[r²SCAN+SOC] MgTaCu4 [F-43m]: heat of formation = 0.10 eV per atom
[r²SCAN+SOC] TlCdBiCl6 [P312]: heat of formation = -1.18 eV per atom
[PET-MAD-S 1.6 (machine-learned potential)] LiCuAl2S4 [I-4]: heat of formation = -1.24 eV per atom
[MS0] AlGa4N3O3 [Pmm2]: heat of formation = -1.32 eV per atom
[HSE06] Al3Ga5P3As4Sb [Pm]: heat of formation = -0.48 eV per atom
[r²SCAN+D3(BJ)] HfTi5W2Zn4 [I4/mmm]: heat of formation = -0.19 eV per atom
[PBEsol] Ga4SbAsBi2 [I-4]: heat of formation = -0.06 eV per atom
[PBEsol] Na2Mg2SbAs [P4/nmm], SL with (m, n) = (2, 2): heat of formation = -0.55 eV per atom
[GAM] BaSr2NiO4 [C2/c] (remark: doubtful: it includes the strain energy of another functional's geometry): heat of formation = -1.81 eV per atom
[rSCAN] Hf2Zr3Ga [P4/mmm] (remark: doubtful: it includes the strain energy of another functional's geometry): heat of formation = -0.16 eV per atom
[MS-B86bl] Pd2PtIn3 [P-3m1]: heat of formation = -0.50 eV per atom
[HSE06] Cu2Al2Se3S [C2]: heat of formation = -0.85 eV per atom